First-principles data

amorphous SiO2 with a surface OH concentration of 4.1 per nm², reaction O-H* + O-Sn(NMe2)3* → (O)2Sn(NMe2)2* + HNMe2 (later ligand exchange; following O-H* + Sn(NMe2)4 → O-Sn(NMe2)3* + HNMe2; the grafted Sn is bonded to one O of the surface), 1.45 nm² cell | r2SCAN+rVV10 (remark: this method missed its lab check on barriers; one patch of a glass that a learned potential made) | activation energy: 0.34 eV | reverse barrier from the adsorbed products: 0.89 eV | overall activation energy, largest rise from any state to a later one, with desorption included: 0.92 eV